Computed values

RbAuO2 (Cmcm), holes / r2SCAN with spin–orbit coupling / maximum PF/τ at 300 K: 21 ×10¹⁰ W/(m K² s) / maximum PF/τ at 600 K: 42 ×10¹⁰ W/(m K² s) / maximum PF/τ at 900 K: 52 ×10¹⁰ W/(m K² s)
PbZrO3 (Pbam), electrons / HSE06 with spin–orbit coupling / Seebeck coefficient at 600 K and a carrier concentration of 1e+18 cm⁻³: -485 uV/K / Seebeck coefficient at 600 K and a carrier concentration of 1e+19 cm⁻³: -291 uV/K / Seebeck coefficient at 600 K and a carrier concentration of 1e+20 cm⁻³: -134 uV/K / Seebeck coefficient at 600 K and a carrier concentration of 1e+21 cm⁻³: -42 uV/K
V2Mo2O11 (R-3m), electrons / HSE06 with spin–orbit coupling / (PF/τ)_max (300 K, abs(S) ≥ 100 μV/K): 8.0 ×10¹⁰ W/(m K² s)
Ba2TeSe3 (Immm), electrons / r2SCAN with spin–orbit coupling (remark: The undoped crystal's own electrons and holes change the coefficient by 10 μV/K or more up to 10²¹ per cm³ at 300 K, up to 10²¹ at 600 K and up to 10²¹ at 900 K, and the second set's often at heavier doping and lower temperature too. Those values, of which some even have their sign reversed, hang on the overlap, and on giving electrons and holes the same relaxation time. r2SCAN can close a real gap. HSE06 gives these bands no gap) / maximum PF/τ at 300 K: 2.7 ×10¹⁰ W/(m K² s) / maximum PF/τ at 600 K: 0.055 ×10¹⁰ W/(m K² s) / maximum PF/τ at 900 K: 0.32 ×10¹⁰ W/(m K² s)